Simulation summary

| compound | functional | remark | reaction free energy with each gas at 1 bar (200 °C) [eV] | reaction free energy with each gas at 1 bar (300 °C) [eV] | reaction free energy with each gas at 1 bar (400 °C) [eV] |
|---|---|---|---|---|---|
| reaction 1/2 [RhCl(CO)2]2(g) + 1/2 HCOOH(g) → Rh(s) + 1/2 CO2(g) + 2 CO(g) + HCl(g) | r2SCAN+rVV10//rev-vdW-DF2 | this method missed its lab check, putting depositions too far uphill | 0.03 | -0.31 | -0.64 |